Calculated properties

Pb4Cu4TeSSe4 [P-1] was studied in PBEsol, where its volume equals 22.6 Å³ per atom.

Within r2SCAN, AgF4Sc [P4/mmm] is found to have a volume of 12.7 Å³ per atom.

Within MACE-MPA-0+D3(BJ) (machine-learned potential), Bi2CdS4 [R-3m] (-0.75% uniaxial strain along [1-100]) is found to have a volume of 24.1 Å³ per atom.

Within PBEsol, Al4CuNi2Pt [Amm2] is found to have a volume of 12.7 Å³ per atom.